Computed values

a-InGaZnO4 obtained at a quenching rate of 270 K ps⁻¹, O atom (bonded to 2 Ga and 2 Zn at 1.84 to 2.24 Å), pristine structure from quench run 3 / LAK on r²SCAN geometries (remark: such values missed their lab check; a learned potential made the glass) / oxygen-17 quadrupolar coupling C_Q: -2.85 MHz